DFT results

V3Ag2 [I4/mmm, No. 139], (110)-oriented surface, slab thickness = 8.5 Å / PBEsol / calculated band gap Eg 0.00 eV
ZrNiGe [Pnma], (001) surface, 3.6 Å film / PBEsol+DMFT / calculated band gap Eg 0.00 eV
Ba2PoMnO6 [Fm-3m, No. 225], (110)-oriented surface, slab thickness = 8.7 Å / vdW-DF-C09 (remark: not the ground state) / calculated band gap Eg 0.00 eV
RbK4CuSb2 [R-3m] / LDA / calculated band gap Eg 0.61 eV
ScHf4Zn5 [P4/mmm, No. 123] / r2SCAN / calculated band gap Eg 0.00 eV
ordered Rb1.5K0.5SnI6 [P1, No. 1] / HSE06@PBE / calculated band gap Eg 1.43 eV
MgSc2Ni [P4/mmm, No. 123] / PBEsol+DMFT / calculated band gap Eg 0.00 eV
YScAsTe [R3m, No. 160] / PBEsol / calculated band gap Eg 0.00 eV